PBEsol on HSE06 geometries gives Fe on Ga's site next to Mg on Ga's site in wurtzite GaN (P63mc) (charge 0, spin 2, about Cs symmetry, nucleus: Ga with 4 N at 1.91 to 1.98 Å, 3.21 Å from the atom with the most spin, mean of 2 alike) (remark: the isotropic part lacks core polarization) an isotropic ⁶⁹Ga hyperfine coupling a of 12.0 MHz and an axial ⁶⁹Ga hyperfine coupling b (A∥ = a + 2b) of 1.30 MHz.